DFT results

Formula, Symmetry, System, Theory, Ionization potential [eV]
NaLi2Bi, Fm-3m, (111) surface, r²SCAN, 2.6
PbUO2(SeO3)2, Pmc21, (010) surface plane, r²SCAN, 6.3
B10F12, I41/a, (101) surface plane, r2SCAN+rVV10, 8.4
LiSi2N3, Cmc21, (110) surface plane, r2SCAN+rVV10, 5.7
SbF3, Ama2, (100) surface plane, r2SCAN+rVV10, 8.2
Tl8S3I2, C2/m, (100) surface, r2SCAN+rVV10, 5.4
Cs2ZrF6, P-3m1, (0001) surface, r²SCAN, 8.3
Sr3PN, Pm-3m, (110) surface, r2SCAN+rVV10, 1.8
BaThN2, R-3m, (10-14) surface plane, r²SCAN, 2.4
K2CuAs, Cmcm, (100) surface, r2SCAN+rVV10, 1.7
fcc Hg, Fm-3m, (211) surface plane, r²SCAN, 4.5
2H-YCuO2, P63/mmc, (10-10) surface, r²SCAN, 4.8
Ag3AsSe4, Pmn21, (010) surface plane, r²SCAN, 5.3
MgHgCd2Se4, I-42m, (102) surface plane, r2SCAN+rVV10, 6.0
Li2PbGeS4, I-42m, (101) surface plane, r²SCAN, 5.4
orthorhombic Cu4SnS4, -, (100) surface plane, r²SCAN, 4.8
In3GaO6, Ia-3, (111) surface plane, r²SCAN, 6.4
NaC6H3O4N2·2H2O, P-1, (010) surface plane, r²SCAN, 6.6
Na2BSO4F3, P-1, (100) surface plane, r²SCAN, 7.3
ZnInAsSe, R3m, (11-20) surface plane, r2SCAN+rVV10, 5.4
Li2MgHfO4, I-4m2, (100) surface plane, r²SCAN, 5.5
CuSbTe, Pbcn, (100) surface, r²SCAN, 4.4
wolframite InNbO4, -, (010) surface plane, r²SCAN, 7.3
Zn2SnS4, I-42m, (101) surface, r²SCAN, 6.6